Computed values

We ran DFT-PBE on PbSr2BaO in P4/mmm, No. 123 and found that its formation energy is -1.4 eV per atom. We ran DFT-PBE on Ga4P3N in P3m1, No. 156 (remark: doubtful: the cell and its end members may not have kept one structure) and found that its energy of mixing from GaN and GaP in the P63mc structure is 174.5 meV/atom. When YLuAsBi in R3m, No. 160 is calculated with PET-OMAD-S (machine-learned potential), the elastic constant C44 is 49.42 GPa, the Poisson's ratio (Hill average) is 0.299, the longitudinal speed of sound in a polycrystal is 3.374 km/s, the transverse speed of sound in a polycrystal is 1.805 km/s and the elastic Debye temperature is 201.9 K. When AlGa2ScO6 in R3, No. 146 is calculated with PW91, the mean electron effective mass is 0.36 electron masses. We ran DFT-PBE on the (100) facet of NbTaCN in Imm2, No. 44 (4.5 Å film) and found that its surface energy is 2.8 J/m². When Li substituting for Mg in a sheet of MgI2 (1 in 12) is calculated with DFT-r2SCAN, the theoretical widest gap near the Fermi level is 4.249 eV and the theoretical gap between filled and empty levels is 0.000 eV. We ran DFT (LDA) on 1T-ferrous chloride in P-3m1, No. 164 and found that its theoretical band gap is 0.0 eV. We ran DFT (LDA) on Hf_{Nb} (next to 3 C and 3 O) in Nb2CO in P-62m, No. 189 (16.7% Hf) and found that its density of states within about 0.4 eV of the Fermi level is 0.135 states/eV per atom. When a free-standing 2D crystal of HfSSe in P3m1, No. 156 (3 layers) is calculated with PBE0@PBE (remark: doubtful: the k-mesh, or the interpolation on it, may be too coarse), the electron affinity is 4.4 eV. When the (110) surface of Cs2NaInCl6 in Fm-3m (14.8 Å film) is calculated with PBEsol+D3 (remark: doubtful: it includes the strain energy of another functional's geometry), the surface energy is 0.4 J/m². When Co4CaO8 in R-3m, No. 166 is calculated with DFT-PBE (remark: doubtful), the density of states within about 0.4 eV of the Fermi level is 0.562 states/eV per atom and the spin polarisation near the Fermi level is -64.45 %. When AlGaAsP in P3m1, No. 156 is calculated with DFT-PBEsol, the volume is 22 Å³ per atom. We ran HSE06@PBE on the (001) facet of scheelite-type barium tungstate in I4_1/a, No. 88 (12.9 Å film) and found that its theoretical smallest direct gap is 6.287 eV. When a (100)-cut slab of zirconium dioxide (ZrO2) (about 7 Å thick, with S for the outermost O) is calculated with DFT-r2SCAN, the theoretical smallest direct gap is 1.704 eV. When the (11-20) facet of Bh PtCo in P-6m2, No. 187 (9.4 Å film) is calculated with DFT-PBE, the net magnetic moment is 1.1 μB per atom. We ran DFT-PBE on SnGe2O6 in C2 and found that its formation energy is -1.5 eV per atom.